First-principles data

With r2SCAN, we obtain for Cu2AuAg6Sn3 (C2/m) an E_f of 0.1 eV/atom. With r²SCAN+rVV10, we obtain for stannite copper cadmium germanium selenide (-1.2% (001) biaxial strain) a calculated minimum direct band gap of 0.190 eV. Experiment gives unstrained Cu2CdGeSe4 (α, stannite type, I-42m) a band gap of 1.29 eV. Calculations on Mn2PtGe (P4/mmm, #123) (uniaxial ε_[100] = -3.6%, ε_⊥ = 0) with PBEsol yield a calculated E_gap of 0.0 eV. With HISS, we obtain for Ba2OsBiO6 (R-3, #148) (remark: not the ground state; doubtful) a harmonic average of the effective mass of holes over crystal directions of 0.291 m0. Calculations on Ba2Au4ZnGaIn2 (C222, #21) with r2SCAN yield an a-axis length of 6.430 Å, a b-axis lattice constant of 11.82 Å, a length of lattice vector c of 6.505 Å, a crystallographic density D_x of 9.588 g/cm^3, a mean nearest-neighbour distance of 2.893 Å and a smallest first-neighbour distance of gallium of 2.732 Å. With mBEEF, we obtain for Sr2IrH5 (I4mm, #107) a volume per atom of 14 Å³/atom. With PBEsol, we obtain for Sr2SeS2 (C2/m, #12) an isotropic aggregate V_S of 2.010 km s⁻¹ and an elastic-constant Debye temperature T_D of 226.3 K. With r2SCAN, we obtain for WMo2Cr (F-43m, #216) (-1.5% (001) biaxial strain) a crystallographic density D_x of 12.34 g/cm^3, a mean nearest-neighbour distance of 2.654 Å, a smallest first-neighbour distance of molybdenum of 2.654 Å, a longest center-to-vertex distance in the Mo coordination polyhedron of 2.654 Å and an out-of-plane strain ε_⊥ for the (001) orientation of 0.945 %. With PET-OMat-S (machine-learned potential), we obtain for Sc2Se2Te (Immm, #71) a Hill shear modulus of 27.09 GPa, a Hill Young's modulus E_H of 67.52 GPa, a polycrystalline Poisson's ratio ν (Hill average) of 0.246, a polycrystalline P-wave velocity of 4.190 km s⁻¹, an isotropic aggregate V_S of 2.431 km s⁻¹ and an elastic-constant Debye temperature T_D of 267.0 K. With r2SCAN, we obtain for CoPd5GeSi2 (Amm2) a N(E) within ~0.2 eV of E_F of 0.426 states/eV per atom. With PBE0, we obtain for CsRb2MgI5 (Immm, #71) a calculated E_gap of 4.6 eV. With mBEEF, we obtain for Sn3MoS6Se2 (P3m1, #156) a calculated E_gap of 0.0 eV. Calculations on Ba2Au (P-3m1, #164) ([11-20], [0001] shear strain component = +4.5%) with optB86b-vdW yield a N(E) within ~0.2 eV of E_F of 0.837 states/eV per atom, an average Fermi velocity of 4.188 10⁵ m/s, a ΔE vs. the undeformed cell of 1.517 meV per atom and a shear component of the stress tensor of 0.231 GPa. Calculations on AgAuAlGaSe4 (I-4, #82) with PBEsol yield a highest Γ-point phonon frequency of the simulation cell of 337.1 1/cm. Calculations on Zn2Cd2SeTe3 (Amm2, #38) with PBEsol yield a CBM effective mass of 0.06 m0. Calculations on InSbS4 (P2/m, #10) (-1% axial strain in the [010] direction) with r²SCAN+D3(BJ) yield a ΔE vs. the undeformed cell of 0.850 meV per atom and an applied uniaxial stress (σ > 0 for tension) of -1.198 GPa.